Calculated properties

r²SCAN predicts that Cu2SnTh (P6_3/mmc, No. 194) has a density of 9.95 g/cm³, an energy above competing phases of -10 meV/atom, a cohesive energy of 4.67 eV/atom and a states at Fermi level of 0.12 per eV per atom.

r²SCAN predicts that O4VW (Pbcn, No. 60) has a density of 7.87 g/cm³, an energy above competing phases of 37 meV/atom, a cohesive energy of 6.41 eV/atom and a states at Fermi level of 0.32 per eV per atom.

r²SCAN predicts that Ag3F8 (P2_1/c, No. 14) has a density of 5.28 g/cm³, an energy above competing phases of -5 meV/atom and a cohesive energy of 2.63 eV/atom.

r²SCAN predicts that O8Sc2WZr (I-4, No. 82) has a density of 6.17 g/cm³, an energy above competing phases of 59 meV/atom and a cohesive energy of 6.99 eV/atom.

r²SCAN predicts that CuGeZr4 (P4/mcc, No. 124) has a density of 7.05 g/cm³, an energy above competing phases of 42 meV/atom, a cohesive energy of 5.51 eV/atom and a states at Fermi level of 1.09 per eV per atom.

r²SCAN gives MgNiTi (P4/nmm, No. 129) a density of 4.62 g/cm³, an energy above competing phases of 42 meV/atom, a cohesive energy of 3.91 eV/atom and a states at Fermi level of 0.86 per eV per atom.

r²SCAN gives Ge2Ru2Th (I4/mmm, No. 139) a density of 10.56 g/cm³, an energy above competing phases of -66 meV/atom, a cohesive energy of 6.00 eV/atom and a states at Fermi level of 0.45 per eV per atom.

r²SCAN gives Al9Rh3Y2 (Cmcm, No. 63) a density of 5.23 g/cm³, an energy above competing phases of -101 meV/atom, a cohesive energy of 4.96 eV/atom and a states at Fermi level of 0.33 per eV per atom.

r²SCAN gives O9S2Zn3 (P2_1/m, No. 11) a density of 3.89 g/cm³, an energy above competing phases of 6 meV/atom and a cohesive energy of 4.13 eV/atom.

r²SCAN gives MnCo3B4 (Pm) a density of 7.30 g/cm³, an energy above competing phases of 56 meV/atom, a cohesive energy of 5.55 eV/atom and a states at Fermi level of 0.44 per eV per atom.

r²SCAN gives O2Sc2Se (P6_3/mmc, No. 194) a density of 4.66 g/cm³, an energy above competing phases of 0 meV/atom and a cohesive energy of 6.48 eV/atom.

r²SCAN gives CaH4Sr (P2_1/m, No. 11) a density of 2.74 g/cm³, an energy above competing phases of 12 meV/atom and a cohesive energy of 2.86 eV/atom.